Simulation summary

A neutral As vacancy in ordered AlP₀.₇₅As₀.₂₅ (Amm2, no. 38) (biaxial ε∥ = -1% on (001), 32 atoms/cell) was studied in HSE06, where its computed maximum gap around the Fermi energy equals 1.131 eV, its computed energy separation between the highest filled and lowest empty states equals 0.338 eV, its total spin magnetic moment of the cell equals 0.981 μ_B and its maximum spin magnetic moment on a single atom equals 0.076 μ_B.